First-principles data

[SevenNet-0+D3(BJ) (machine-learned potential)] ordered TiNI0.5Br0.5 (Pmm2, #25): E_f = -1.48 eV atom⁻¹
[LDA] Co2 Ni1 Pt1 (Pmmm, #47): cell volume per atom = 11.4 Å³ per atom
[bond-order (force field)] ordered CdSe0.5Te0.5 (Ima2, #46): cell volume per atom = 30.6 Å³ per atom
[PBEsol] As5 In6 Sb1 (P3m1, #156), -3% biaxial strain in the (11-20) plane: cell volume per atom = 28.2 Å³ per atom
[r2SCAN+rVV10] Ge1 Sb1 Sc1 Te4 (R3m, #160), +1% biaxial strain in the (0001) plane: E_strain = 1.414 meV/atom, half-trace of the in-plane stress tensor (compression negative) = 0.752 GPa
[AM05] AuCu3-type LaBi3: lowest optical-branch frequency at the BZ center (negative for an imaginary mode) = 74.17 cm-1
[rVV10] Hg1 Pb1 Se2 (P3m1, #156): cell volume per atom = 35.3 Å³ per atom
[PBEsol] Au1 Pd1 Sn2 (P-31m, #162): density = 10.74 g/cm³, average nearest-neighbour interatomic distance = 2.769 Å, unit-cell parameter a = 7.197 Å, lattice constant c = 5.589 Å, mean distance between the palladium site and the 8 closest atoms = 2.777 Å